DFT results

With PBEsol, we obtain for Pbcn-phase HfO2 with Ca substituting 3.12% of the cations, compensated by O vacancies at 1.56% of O sites (ε_xx = ε_yy = -3% referred to the polar phase's (001) plane, this phase's own lowest-energy orientation, one SQS realization, Hf31CaO63) (remark: not checked against measurements) a pseudocubic short-axis length of 4.870 angstrom, a length of the middle pseudocubic axis of 5.075 angstrom and a longest pseudocubic lattice parameter of 5.784 angstrom.
Calculations on W(CO)6 adsorbed on bare Ge(100), with buckled dimers (p(2×2)) (coverage 0.78 per nm², reacted: split into WC5O5 (on Ge) and CO (on Ge), 1 W-C bond opened) with r2SCAN+rVV10 (remark: this method missed its lab check; other products may be lower) yield an adsorption energy with surface reaction, referenced to the gas-phase molecule (exothermic negative) of -1.09 eV.
Calculations on H interstitial in amorphous In-Zn-O (In:Zn = 1:3) (-1 charge state, H coordinated to two Zn (1.62, 1.76 Å) and one In (2.20 Å), nearest O 2.49 Å from H) with r²SCAN (remark: a learned potential made the glass; this method's wavenumbers just missed their lab check) yield a wavenumber of the stiffest harmonic H mode of 1718 cm-1 and a Q_B(H) of -0.47 e.
With r2SCAN+rVV10, we obtain for AlCl3 on defective single-layer MoS2 (unsupported), with 1 in 16 S sites of the top S layer vacant (molecular adsorption, coverage 0.72 nm⁻²) (remark: not checked against measurements; counts from the monomer, though the vapour can be largely dimers) an E_ad (negative values indicate attraction to the surface) of -0.86 eV.
With B2GP-PLYP-D3(BJ)//ωB97X-D3(BJ), we obtain for gaseous TaCl2Br (name: bromodichlorotantalum) (remark: not checked against measurements; a ground state's spin is unsure) an IE_v of 7.53 eV, an AIE of 7.28 eV and an adiabatic electron affinity of 1.44 eV.
With HSE06 on r2SCAN geometries, we obtain for an O atom (bonded to 3 In and 1 Zn; 3.58 Å from the defect) at interstitial H (charge -1; as a hydroxyl; nearest metals Zn at 2.3 Å, Zn at 2.6 Å, Zn at 2.6 Å, Zn at 2.6 Å and Zn at 2.7 Å) in non-crystalline In-Zn oxide of metal composition In:Zn = 1:2 (remark: such values missed their lab check; a learned potential made the glass; it may ionize in a larger cell; metals trap two of the electrons, and in HSE06 such forms are almost never as stable as charge +1) a C_Q(¹⁷O) of 1.86 MHz.
Calculations on an isolated pair of neutral Cs and Tl atoms (lowest electronic state found) with scalar-relativistic r2SCAN yield a gap from the lowest to the next electron configuration found with the atoms 2.8 Å apart of 0.54 eV and a gap from the lowest to the next electron configuration found with the atoms 3 Å apart of 0.26 eV.
Calculations on a neutral Cs atom interacting with a neutral Hf atom in vacuum (best candidate found for the electronic ground state) with scalar-relativistic r2SCAN yield a gap from the lowest to the next electron configuration found with the atoms 1.3 Å apart of 0.04 eV, a gap from the lowest to the next electron configuration found with the atoms 1.4 Å apart of 0.16 eV, a gap from the lowest to the next electron configuration found with the atoms 1.5 Å apart of 0.04 eV, a gap from the lowest to the next electron configuration found with the atoms 1.6 Å apart of 0.02 eV, a gap from the lowest to the next electron configuration found with the atoms 1.8 Å apart of 0.41 eV and a gap from the lowest to the next electron configuration found with the atoms 2 Å apart of 0.43 eV.
Calculations on the gas-phase reaction La(iBu)Cl2 → LaCl2 + iBu with ωB97M-V//PBE0-D3(BJ) (remark: not checked against measurements) yield a bond dissociation enthalpy (BDE) at 298 K of 288.1 kJ/mol, a reaction Gibbs free energy at 298 K and 1 bar of 235 kJ/mol, a reaction Gibbs free energy at 500 K and 1 bar of 195 kJ/mol and a reaction Gibbs free energy at 700 K and 1 bar of 156 kJ/mol.
Calculations on gaseous GeH3(iPr) (name: isopropylgermane) with ωB97X-D3(BJ) yield a Ge(center)–H(ligand) distance of 1.542 angstrom, a Ge(center)–C(ligand) distance of 1.959 angstrom, a smallest C–Ge–H bond angle of 109 deg, a largest C–Ge–H bond angle of 111 deg and a θ_H-Ge-H of 109 deg.
Calculations on an O atom (neighbours Ga at 1.88 Å (which has 4 O), Zn at 2.00 Å (3 O), Zn at 2.05 Å (4 O), Zn at 2.38 Å (5 O); 2.46 Å from the defect) at an O vacancy (charge +1; the missing O was bonded to 1 Ga and 3 Zn; nearest metals Zn at 1.7 Å, Zn at 1.9 Å, Zn at 2.2 Å, Zn at 2.9 Å and Ga at 2.9 Å) in amorphous In-Ga-Zn oxide (In:Ga:Zn = 1:3:6) with HSE06 on r2SCAN geometries (remark: a learned potential made the glass; this form is never the stable one in HSE06) yield a s-orbital spin population in the atom's PAW sphere of 0.004 electrons and a spin-up minus spin-down p occupancy of the atom's PAW sphere of 0.027 electrons.
Calculations on the W_Ti defect in rock-salt titanium carbide with r²SCAN (remark: not checked against measurements) yield a V_rel of -0.3 Å3, a strain derivative of the formation energy under tensile biaxial strain in the (001) plane of 7 meV/% and a dE_f/dε (uniaxial stress ∥ [100], tensile ε > 0) of 3 meV/%.